Simulation summary

At the DFT (r2SCAN) level, a (11-21) slab of hexagonal Fe6Ge2Si [P-62m, hexagonal] shows a surface energy of 1.51 J/m2.